First-principles data

Compound; System; Functional; Remark; Result
native oxide of Co metal (wurtzite CoO(0001) model, 5.7 bridging OH groups per nm²); "reaction C4H9S* + H2O → BuSH + OH* at a full inhibitor layer of butanethiol (bound by BuSH + OH* → C4H9S* + H2O; 5.7 per nm²), surface cell area 1.40 nm²"; r2SCAN+rVV10; "this method missed its lab check on layers' densities and losses; includes a rearrangement of the surface"; transition-state energy relative to the adsorbed state 0.33 eV
amorphous Si3N4 with 4.3 F and 4.3 NH per nm²; bis(cyclopentadienyl)ruthenium adsorbed, 1.16 nm² cell; r2SCAN+rVV10; "one patch of a glass that a learned potential made; the slab has a lower form"; "supercell dipole moment change due to adsorption, positive when the positive end points to the vacuum 0.15 e Å; adsorption-energy ZPE correction 0.03 eV; adsorption entropy from harmonic vibrational frequencies at 250 °C and 1 bar -162 J/(mol K)"
clean TiN (100) facet; "bis(ethylcyclopentadienyl)ruthenium adsorbed on a full inhibitor layer of diethyl sulfide (bound by Et2S → C2H5S* + C2H5*; 2.2 per nm²), less one molecule per cell,, 10 Pa gas pressure, 1.78 nm² cell"; transition-state theory on rev-vdW-DF2//r2SCAN+rVV10; "not checked against measurements; with estimated vibrations"; log10(equilibrium coverage) of the molecularly adsorbed species at 250 °C, as a fraction of sites and with reactions neglected -5.0
W(110) with a (2×1) overlayer of 0.5 ML O in threefold hollow sites; "reaction Hf(NMe2)4 → Hf(NMe2)3* + NMe2* (Hf(NMe2)4 = tetrakis(dimethylamido)hafnium) at a full inhibitor layer of butanethiol (bound by BuSH → C4H9S* + ½ H2; 5.3 per nm²), less one molecule per cell,, surface cell area 1.70 nm²"; r2SCAN+rVV10; "not checked against measurements; from a constrained structure, not a true saddle; the reference layer relaxed to a lower form"; "E_TS − E(separated reactants) 2.17 eV; transition-state energy relative to the adsorbed state 2.83 eV"
bare Ru(0001) slab; "reaction Ru(acac)2(CO)2 → Ru(acac)2(CO)* + CO* (Ru(acac)2(CO)2 = bis(acetylacetonato)dicarbonylruthenium) at a full inhibitor layer of bis(dimethylamino)dimethylsilane (bound by SiMe2(NMe2)2 → SiC6H17N2* + ½ H2; 1.9 per nm²), 10 Pa gas pressure, 1.57 nm² cell"; transition-state theory on optB88-vdW//r2SCAN+rVV10; "not checked against measurements; from a constrained structure, not a true saddle; the inhibitors move aside, over an unknown barrier; the top may be a constrained point on the way into the layer; the top may be too high; with estimated vibrations"; "log10 of the net turnover frequency in s⁻¹ at 150 °C, neglecting competing reactions -14.8; log10 of the net turnover frequency in s⁻¹ at 250 °C, neglecting competing reactions -12.6; log10 of the net turnover frequency in s⁻¹ at 350 °C, neglecting competing reactions -12.5"
bare Cu(111); "reaction [C2H5O]* + Hf(NMe2)4 → NMe2* + [C2H5O]Hf(NMe2)3 (Hf(NMe2)4 = tetrakis(dimethylamido)hafnium) at a full inhibitor layer of ethanol (bound by EtOH → C2H5O* + ½ H2; 4.7 per nm²), 1.48 nm² cell, gas at 10 Pa"; transition-state theory on rev-vdW-DF2//r2SCAN+rVV10; "not checked against measurements; from a constrained structure, not a true saddle; the separated products may be too high; the top may be a constrained point on the way into the layer; with estimated vibrations"; "log10 of the net turnover frequency in s⁻¹ at 150 °C, neglecting competing reactions -9.9; log10 of the net turnover frequency in s⁻¹ at 250 °C, neglecting competing reactions -9.1; log10 of the net turnover frequency in s⁻¹ at 350 °C, neglecting competing reactions -8.4"
bare Rh(111); "reaction [C5H14NSi]* + Ru(EtCp)2 → EtCp* + [C5H14NSi]Ru(EtCp)* (Ru(EtCp)2 = bis(ethylcyclopentadienyl)ruthenium) at a full inhibitor layer of (dimethylamino)trimethylsilane (bound by SiMe3(NMe2) → SiC5H14N* + ½ H2; 2.0 per nm²), 0.99 nm² cell, gas at 10 Pa"; transition-state theory on rev-vdW-DF2//r2SCAN+rVV10; "not checked against measurements; crowded by its periodic images; from a constrained structure, not a true saddle; its electronic state is in doubt; r2SCAN+rVV10's magnetism here may be an artefact; the final products' energy is unknown; with estimated vibrations"; "log10 of the net turnover frequency in s⁻¹ at 150 °C, neglecting competing reactions -63.3; log10 of the net turnover frequency in s⁻¹ at 250 °C, neglecting competing reactions -51.4; log10 of the net turnover frequency in s⁻¹ at 350 °C, neglecting competing reactions -43.4"
H/4H-SiC(0001) (one H on every first-layer Si); tetrakis(ethylmethylamido)hafnium adsorbed, surface cell area 1.56 nm²; r2SCAN+rVV10; on the hexagonally stacked one of this polytype's two terraces; "supercell dipole moment change due to adsorption, positive when the positive end points to the vacuum 0.08 e Å; adsorption-energy ZPE correction 0.01 eV; adsorption entropy from harmonic vibrational frequencies at 250 °C and 1 bar -212 J/(mol K)"